DFT results

With MACE-MPA-0 (machine-learned potential), we obtain for a HfTiNbN3(11-20) slab [No. 156] (6.2 Å thick layer) a surface energy of 2.21 J/m2. Calculations on the (11-20) surface of LaIrAs2 [R-3m] (6.1 Å film) with GAM (remark: doubtful: it includes the strain energy of another functional's geometry) yield a surface energy of 0.71 J/m2. With r2SCAN+SOC, we obtain for a ZrAgAl(110) slab [No. 107] (10.7 Å thick layer) a surface energy of 1.53 J/m2. Calculations on the (100) surface of Ti2Bi [I4/mmm] (8.1 Å film) with r2SCAN+SOC (remark: doubtful: the cells may differ in a second way, such as a distortion that only some of them made, so their differences needn't come from the stated change) yield a surface energy of 1.33 J/m2. Calculations on an alpha-lithium iodate(10-10) slab (18.7 Å thick layer) with PBEsol yield a surface energy of 0.47 J/m2. Calculations on a BaIrGa2(11-20) slab [No. 166] (6.4 Å thick layer) with HSE06 (remark: doubtful: it includes the strain energy of another functional's geometry) yield a surface energy of 1.00 J/m2. Calculations on a (100)-oriented surface of Z phase (TaCrN) (6.0 Å thick layer) with PET-OMat-S (machine-learned potential) yield a surface energy of 2.86 J/m2. Calculations on an InAl4As3Sb2(100) slab [No. 44] (8.4 Å thick layer) with MACE-MPA-0 (machine-learned potential) yield a surface energy of 0.51 J/m2. With HSE06, we obtain for a CoNi2Zn(11-20) slab [No. 166] (6.3 Å thick layer) (remark: doubtful: it includes the strain energy of another functional's geometry) a surface energy of 1.28 J/m2. Calculations on the (110) surface of RhPdZnGa [P4mm] (8.6 Å film) with HSE12 (remark: doubtful: it includes the strain energy of another functional's geometry) yield a surface energy of 1.43 J/m2. Calculations on an In3Al2P3Sb2(010) slab [No. 8] (6.3 Å thick layer) with PET-MAD-S 1.6 (machine-learned potential) yield a surface energy of 0.66 J/m2. Calculations on a CoAg3Cu2(11-20) slab [No. 156] (4.1 Å thick layer) with EAM (force field) yield a surface energy of 1.35 J/m2.